DFT results

ωB97M-V//r²SCAN+rVV10 gives adsorbed Mo(CO)6 on a fluorinated monoclinic ZrO2 (-111) surface carrying 18.0 F atoms per nm² (adsorbed without dissociation, 0.75/nm²) (remark: not checked against measurements; the surface is metastable, as it has a lower form; a bond of the surface opens) an adsorption energy (negative if bound) of -0.72 eV.
ωB97M-V//r²SCAN+rVV10 predicts that CH4 adsorbed on the amorphous HfO2 surface carrying 6.7 OH per square nanometre (adsorbed without dissociation, 0.84/nm²) (remark: not checked against measurements; one small patch, and a learned potential made the glass) has an adsorption energy (negative if bound) of -0.32 eV.
rev-vdW-DF2//r²SCAN+rVV10 predicts that TaF5 adsorbed on the hydroxylated α-Al2O3 (0001) surface (15.3 bridging OH nm⁻²) (adsorbed without dissociation, 0.73/nm²) (remark: not checked against measurements; counts from the monomer, though the vapour can be largely dimers; a bond of the surface opens) has an adsorption energy (negative if bound) of -1.73 eV.
r²SCAN+rVV10 predicts that SiF4 adsorbed on H-terminated Si(111), with one H on each top Si atom (adsorbed without dissociation, 0.87/nm²) (remark: not checked against measurements) has an adsorption energy (negative if bound) of -0.17 eV.